{"compound": "RbCdInCl6", "space_group": "P312", "method": "SevenNet-l3i5 (machine-learned potential)", "formation enthalpy [eV atom⁻¹]": -1.37}